Simulation summary

According to r2SCAN+rVV10//rev-vdW-DF2, the loss of one H atom from adsorbed BHCl to the Mo(321) surface, leaving BCl* and H* (remark: not checked against measurements) has a reaction energy (each species adsorbed separately) of -0.73 eV. According to DFT-r2SCAN, orthorhombic antipolar Hf0.5Zr0.5O2 (space group No. 61, Pbca) containing calcium on 3.12% of its cation sites and charge-balancing oxygen vacancies on 1.56% of its O sites (clamped to the polar phase's (111) plane at -2% biaxial strain, in its own lowest orientation, one quasi-random Zr16Hf15CaO63 cell) (remark: not checked against measurements) has an energy relative to the polar Pca21 film of -18.6 meV per formula unit. According to RPBE ΔSCF on r2SCAN+rVV10 geometries, a C atom (bonded to 3 H and In; one of 3 alike) of intact adsorbed InMe3 on clean Cu(111) surface (coverage 1.14 per nm²) (remark: not checked against measurements; at best metastable, as a reacted form is lower) has a core-level C 1s binding-energy shift (relative to C bonded to 3 H and In in gaseous InMe3, after adding the adsorbate-free surface's work function) of -2.04 eV. At the r2SCAN+rVV10 level, the etch step (*CH2)(*O)2SiF + H(g) → (*O)2SiHF + *CH2• (H• breaking the Si-C back bond, from the Si side; CH2 in place of one of the site's O neighbours) on hydroxylated (101) surface of α-cristobalite SiO2 with 4.9 single silanol groups nm⁻² (1.63 nm² cell) (remark: not checked against measurements) shows an adsorption energy before reaction (negative if bound) of -0.07 eV and a reaction energy (from the separated reactants to the product) of 0.30 eV. According to DFT-HSE06, a Mo dopant on a Hf site (MoHf) in monoclinic hafnium(IV) oxide in P2_1/c (charge -2, spin 1, about C1 symmetry, nucleus: Hf with 7 O at 1.99 to 2.28 Å, 3.93 Å from the atom with the most spin) (remark: this charge is never the stable one) has a net spin on the atom (in its Voronoi cell) of 0.007 electrons and a net d spin on the atom (in its PAW sphere) of 0.007 electrons. At the HSE06 on r2SCAN+rVV10 geometries level, (Ga, F) co-substituted perovskite CaTiO3 (1 Ga on Ti sites and 1 F on O sites per 8 formula units) (lowest arrangement found, stress-free, space group P1) (remark: not checked against measurements) shows a theoretical band gap of 4.00 eV. According to scalar-relativistic MP2, a single gas-phase pair of neutral Rb and Pd atoms (lowest electronic state found, spin-unrestricted) (remark: unlike r2SCAN's) has a net number of unpaired spins (0.45 Å apart) of 1. At the PW6B95-D3(BJ)//ωB97X-D3(BJ) level, the protonolysis reaction MoO2Br2(g) + N2H4(g) → MoO2(NH2NH)Br(g) + HBr(g) (remark: the same calculation in ωB97M-V missed its lab check on transition metals' reaction enthalpies) shows a reaction enthalpy at 298 K of 20.1 kJ/mol.